ferroelectric orthorhombic HfO2, (V_Hf–V_O) defect complex, charge -1, spin 1/2, on the O site with 3 Hf at a mean 2.10 Å, about C1 symmetry, nucleus: Hf with 7 O at 2.08 to 2.23 Å, 2.08 Å from the atom with the most spin
functional: HSE06
remark: this charge is never the stable one; the electron may be partly the host's own; the isotropic part lacks core polarization
isotropic component of the ¹⁷⁷Hf hyperfine tensor: -17.2 MHz
axial hyperfine constant b of hafnium-177 with A∥ = a + 2b: -0.88 MHz